Computed values

HfH(NH<sub>2</sub>)Cl<sub>2</sub>* dissociation into HfHCl<sub>2</sub>* and NH<sub>2</sub>* on the Hf/N-terminated HfN(100) surface
functional: r2SCAN+rVV10//rev-vdW-DF2
remark: this method puts whole depositions too far uphill
reaction energy (each species adsorbed separately): 1.21 eV

the reaction HCHO* → HCO* + H* on Si/Ti-terminated C54-TiSi2(131) (axes a < b < c)
functional: r2SCAN+rVV10//rev-vdW-DF2
remark: not checked against measurements
reaction energy (each species adsorbed separately): 0.15 eV

AlH<sub>2</sub>(CH<sub>3</sub>)(ads) → AlH<sub>2</sub>(ads) + CH<sub>3</sub>(ads) on Al-terminated ZrAl3-type ZrAl<sub>3</sub>(110)
functional: r2SCAN+rVV10//rev-vdW-DF2
remark: this method puts whole depositions too far uphill
reaction energy (each species adsorbed separately): 0.65 eV

otherwise clean germanium(001)-2×1, strained by −3.0% in-plane, reaction SiH2Cl* → SiHCl* + H* (decomposition of an adsorbed fragment; the group's H moves to a surface Ge atom that is two bonds from its site, and its Si atom bonds to a surface Ge atom that is two bonds from its site) at the two atoms of one dimer (Ge-SiH2Cl and Ge-Cl), cell cross-section 2.41 nm² parallel to the surface
functional: HSE06-D3(BJ)//r2SCAN+rVV10
remark: not checked against measurements; a state with two lone dangling bonds may have a lower, spin-polarized form
reaction energy: 0.20 eV

(2×1) Si(100) with one fluorine atom chemisorbed on each atom of the surface dimers, etch step (*Si)2SnF2 → the surface without it + SnF2(g) (SnF2 leaving; once the site has reacted with 1 F2; Sn in place of the reacting Si atom), computational cell spanning 1.18 nm² in the surface plane
functional: r2SCAN+rVV10
remark: not checked against measurements; the product is barely a minimum
reaction energy (to the adsorbed products, before desorption): 1.34 eV

CH<sub>3</sub>CH(CH<sub>3</sub>)N* → CH<sub>3</sub>C(CH<sub>3</sub>)N* + H* on the Ni/Si-terminated NiSi(010) surface (lattice parameters b < a < c)
functional: r2SCAN+rVV10//rev-vdW-DF2
remark: not checked against measurements
reaction energy (each species adsorbed separately): 0.14 eV

Rh(211) surface step CH<sub>3</sub>OH(a) → CH<sub>2</sub>OH(a) + H(a) (1.7 MeCp/nm² preadsorbed), 1.78 nm² of surface per periodic cell
functional: optB88-vdW//rev-vdW-DF2
remark: not checked against measurements; the layer has a lower arrangement that the search missed
reaction energy (each species adsorbed separately): -0.26 eV

CHCHCCCH* dissociation into C<sub>2</sub>H<sub>2</sub>* and CHCC* on the Co/Si-terminated CoSi<sub>2</sub>(110) surface
functional: r2SCAN+rVV10//rev-vdW-DF2
remark: not checked against measurements; the surface itself rearranges
reaction energy (each species adsorbed separately): -0.20 eV

CHC(C)CH(O)CC* fragmentation step giving CHC(C)CHO* + C2* on an Ir(100) slab
functional: optB88-vdW//rev-vdW-DF2
remark: not checked against measurements
reaction energy (each species adsorbed separately): -0.39 eV

Co(N,N,N',N'-tetramethylethylenediamine)(CH<sub>3</sub>)Cl* + H* → Co(N,N,N',N'-tetramethylethylenediamine)Cl* + CH<sub>4</sub>* on Co(0001), tmeda: tetramethylethylenediamine
functional: RPBE//rev-vdW-DF2
remark: this method puts whole depositions too far uphill; a pose with a barely broken bond is lower
reaction energy (each species adsorbed separately): -1.14 eV

AlH(CH<sub>3</sub>)<sub>2</sub>Cl_ads → AlH(CH<sub>3</sub>)<sub>2</sub>_ads + Cl_ads on aluminum-terminated NiAl(100)
functional: r2SCAN+rVV10//rev-vdW-DF2
remark: this method puts whole depositions too far uphill; a bond is so stretched that an adsorbate may be little more than its pieces
reaction energy (each species adsorbed separately): -0.26 eV

surface RhCl(CO) splitting into RhCl and CO, all adsorbed, on Al/Rh-terminated RhAl(110) precovered with 4.0 Cl per nm², 1.01 nm² of surface per periodic cell
functional: r2SCAN+rVV10//rev-vdW-DF2
remark: this method puts whole depositions too far uphill; the layer rearranges into a higher form than its reference, and a lower one may exist
reaction energy (each species adsorbed separately): 0.61 eV

clean α-quartz SiO<sub>2</sub>(0001) terminated with Si–O–Si bridges, reaction AlMe3 → AlMe2* + Me* (dissociative adsorption), calculated in a cell of 1.44 square nanometers
functional: HSE06-D3(BJ)//r2SCAN+rVV10
remark: not checked against measurements; another bond may react more easily; may be largely strain
reaction energy (from the separated reactants to the product): 1.48 eV

amorphous GeSe, reaction Ge-Se + H2O → Ge-OH + H-Se of one molecule with one Ge-Se bond, at one 2.43 Å bond picked for a low transition state, with the attacked Ge bonded to 2 Se and 2 Ge, and the leaving Se to 2 Ge at an angle of 94° to the bond
functional: r2SCAN+rVV10
remark: this method missed its lab check on reaction energies; a learned potential made the glass
reaction energy (from the free gas and the empty glass, negative if favourable): 0.23 eV

clean Pt(111), reaction Br* + H* → HBr (ligand's removal by adsorbed hydrogen; following HBr → Br* + H*), cell cross-section 1.07 nm² parallel to the surface
functional: rev-vdW-DF2//r2SCAN+rVV10
remark: not checked against measurements; its electronic state is in doubt
reaction energy (to the separated products): 1.43 eV

the reaction Al(Me-amd)Cl2* → AlCl2* + Me-amd* on Al/Cu-terminated η2-CuAl(001) (axes b < c < a), Me-amd: N,N'-dimethylacetamidinate
functional: r2SCAN+rVV10//rev-vdW-DF2
remark: this method puts whole depositions too far uphill
reaction energy (each species adsorbed separately): -0.02 eV

α-AlF<sub>3</sub>(01-12) at its fivefold-coordinated site, ligand transfer F* + HCl → Cl* + HF, which hands Cl to a top Al atom (originally bonded to 5 F), simulation cell with a 1.92 nm² cross-section parallel to the surface
functional: ωB97M-V//r2SCAN+rVV10
remark: not checked against measurements; the ligand ends on another atom
reaction energy (from the separated reactants to the separated products): 0.31 eV

the reaction CH3NH* → CH3* + NH* on Al/Cu-terminated θ-CuAl2(101)
functional: rev-vdW-DF2
remark: not checked against measurements
reaction energy (each species adsorbed separately): -0.36 eV

hydrogen-free a-SiOC containing 9 at.% carbon (Si<sub>42</sub>C<sub>10</sub>O<sub>64</sub> cell), reaction Si-O + HBr → Si-Br + H-O of one molecule with one Si-O bond, one representative site, d(Si–O) = 1.67 Å, ∠Si–O–Si = 131°, attacked Si bound to 3 O + 1 C, leaving O to 2 Si
functional: r2SCAN+rVV10
remark: this method missed its lab check on reaction energies; the glass is a bond-switching model
reaction energy (from the free gas and the empty glass, negative if favourable): 1.08 eV

the reaction Zr(CH3)2Cp2* → Zr(CH3)Cp2* + CH3* on Si-terminated ZrSi2(021) (axes c < a < b)
functional: rev-vdW-DF2
remark: this method puts whole depositions too far uphill
reaction energy (each species adsorbed separately): -1.23 eV

the reaction MoH2Cp2* + H* → MoHCp2* + H2* on Mo(111)
functional: optB88-vdW//rev-vdW-DF2
remark: this method puts whole depositions too far uphill; an adsorbate's ring lies on the surface, and has nearly left its metal
reaction energy (each species adsorbed separately): 0.81 eV

hydroxylated bixbyite Y2O3(111), with 3.1 bridging OH per nm², etch step HCl(g) → Cl (on 1 Y) + H (on 1 O) (HCl splitting its H-Cl bond, starting over Y and O), simulation cell with a 1.94 nm² cross-section parallel to the surface
functional: rev-vdW-DF2//r2SCAN+rVV10
remark: not checked against measurements
reaction energy (from the separated reactants to the product): -2.03 eV

SiCl<sub>3</sub>OH_ads → SiCl<sub>2</sub>OH_ads + Cl_ads on silicon-terminated Mo<sub>5</sub>Si<sub>3</sub>(110)
functional: r2SCAN+rVV10//rev-vdW-DF2
remark: not checked against measurements
reaction energy (each species adsorbed separately): -1.66 eV

hydroxylated rutile SnO2(110), with 4.7 terminal OH and 4.7 bridging OH per nm², reaction O-H* + SnMe(NMe2)3 → O-Sn(NMe2)3* + CH4 (first ligand exchange), 1.29 nm² cell
functional: rev-vdW-DF2//r2SCAN+rVV10
remark: not checked against measurements; other bonds change too; sensitive to the slab's thickness
reaction energy (from the separated reactants to the separated products): -1.69 eV
reaction energy (from the separated reactants to the adsorbed products, before desorption): -1.90 eV
desorption energy of the gaseous product: 0.20 eV

the reaction HCOOH* → CHOH* + O* on Ru(0001) precovered with 1.3 dmbd per nm², 1.59 nm² cell, dmbd: 2,3-dimethylbutadiene
functional: optB88-vdW//rev-vdW-DF2
remark: not checked against measurements; an adsorbed state may be short-lived
reaction energy (each species adsorbed separately): -0.65 eV

reaction CH2C(C)CH* → CH2CC* + CH* on Al-terminated RuAl(100) precovered with 1.9 tmm per nm², 1.07 nm² cell, tmm: trimethylenemethane
functional: r2SCAN+rVV10//rev-vdW-DF2
remark: not checked against measurements
reaction energy (each species adsorbed separately): 0.16 eV

decomposition of SiH<sub>3</sub>Cl* to SiH<sub>2</sub>Cl* + H* over silicon-terminated Mo<sub>3</sub>Si(110) with preadsorbed bromine (7.4 atoms/nm²), 1.35 nm² of surface per periodic cell
functional: r2SCAN+rVV10//rev-vdW-DF2
remark: not checked against measurements
reaction energy (each species adsorbed separately): 0.35 eV

clean Ta(110), reaction Me* → CH2* + H* (ligand's decomposition on a metal; following CH4 → Me* + H), cell cross-section 1.23 nm² parallel to the surface
functional: RPBE//r2SCAN+rVV10
remark: not checked against measurements
reaction energy: -0.54 eV
reaction energy (to the product, at the best site found): -0.79 eV

cyclo[CH(SiH)CHCHCHCH](ads) → Cp(ads) + SiH(ads) on tetragonal MoSi<sub>2</sub>(110) with Mo/Si termination
functional: rev-vdW-DF2
remark: not checked against measurements
reaction energy (each species adsorbed separately): 0.06 eV

Cl/Si<sub>0.5</sub>Ge<sub>0.5</sub>(100)-(2×1) at a coverage of one Cl on each dimer atom, etch step (*Ge)GeCl3 → *GeCl + GeCl2(g) (GeCl2 leaving; once the site has reacted with 2 HCl), at the Ge coordinated before reaction to three Cl (2.15, 2.15, 2.16 Å) and one Ge (2.49 Å), the 2.15 Å and 2.49 Å bonds breaking, 1.22 nm² cell
functional: HSE06-D3(BJ)//r2SCAN+rVV10 with a ωB97M-V cluster correction
remark: not checked against measurements; includes the strain of a crowded layer; may include the relief of strain in an etched pit; one random arrangement of the alloy
reaction energy (to the adsorbed products, before desorption): -0.04 eV

clean (0001) face of beta-Si<sub>3</sub>N<sub>4</sub>, etch step F2(g) → 2 F (each on 1 Si) (F2 breaking its F-F bond), computational cell spanning 1.50 nm² in the surface plane
functional: HSE06-D3(BJ)//r2SCAN+rVV10
remark: not checked against measurements; the surface is metastable, as it has a lower form
reaction energy (from the separated reactants to the product): -8.56 eV

In<sub>2</sub>O<sub>3</sub> in the amorphous state, reaction In-O + HBr → In-Br + H-O of one molecule with one In-O bond, for one 2.24 Å bond chosen as representative, with 6 O around the In under attack and 4 In around the leaving O, at 90°, 110° and 167° to the bond
functional: PBE0-D3(BJ) on r2SCAN+rVV10 geometries
remark: the same calculation in r2SCAN+rVV10 missed its lab check on reaction energies; a learned potential made the glass; other bonds change too; the search is unsure in glasses with a metal; the molecule falls apart with no barrier; the energy may include a settling of the glass
reaction energy (from the free gas and the empty glass, negative if favourable): 0.72 eV